Within PBEsol on HSE06 geometries, an O vacancy (charge +1; spin moment 1 μB; 1.5 Å into the monoclinic HfO2 from the interface; nearest its centre are Hf at 2.2 Å, Hf at 2.2 Å and O at 2.4 Å) in a stack of monoclinic HfO<sub>2</sub>(001) slab supported on non-crystalline SiO<sub>2</sub> (remark: atoms' shifts narrowly missed their lab check; one small model of the interface) is found to have an initial-state ΔBE(O 1s) due to the defect (single atom, higher ΔBE of 2 site types 3.0 Å from defect center) of 0.32 eV, a defect-induced ΔE<sub>B</sub>(O 1s) (initial state, one atom 3.3 Å from the defect center, lower of 2 distinct values there) of 0.27 eV, an initial-state ΔBE(O 1s) due to the defect (single atom, higher ΔBE of 2 site types 3.3 Å from defect center) of 0.42 eV, a defect-induced initial-state O 1s binding-energy shift averaged over 2 atoms 3.5 Å from the defect center of 0.35 eV, a defect-induced Hf 4f BE shift in the initial-state approximation (one atom, 3.5 Å from the defect center) of 0.36 eV and a defect-induced O 1s BE shift in the initial-state approximation (one atom, 3.6 Å from the defect center) of 0.30 eV.

Within PBEsol on HSE06 geometries, an O vacancy (charge 0; 1.8 Å into the orthorhombic Hf0.5Zr0.5O2 from the interface; nearest its centre are Zr at 1.8 Å, Hf at 2.0 Å and Zr at 2.2 Å) in a stack of interface model of orthorhombic Hf<sub>0.5</sub>Zr<sub>0.5</sub>O<sub>2</sub>(100) on a-SiO<sub>2</sub> (remark: atoms' shifts narrowly missed their lab check; one small model of the interface; the alloy is an ordered stand-in) is found to have a defect-induced O 1s BE shift in the initial-state approximation (one atom, 2.8 Å from the defect center) of 0.03 eV, a defect-induced O 1s BE shift in the initial-state approximation (one atom, 2.9 Å from the defect center) of -0.02 eV, an initial-state O 1s binding-energy shift caused by the defect (mean over 2 atoms 3.0 Å from the defect's centre, the 3rd highest in value of 3 sorts there) of -0.06 eV, a defect-induced initial-state O 1s binding-energy shift for one atom 3.0 Å from the defect center (2nd highest value among 3 site types at that distance) of 0.02 eV, a defect-induced ΔE<sub>B</sub>(O 1s) (initial state, one atom 3.0 Å from the defect center, highest of 3 distinct values there) of 0.19 eV and a defect-induced O 1s BE shift in the initial-state approximation (one atom, 3.2 Å from the defect center) of 0.02 eV.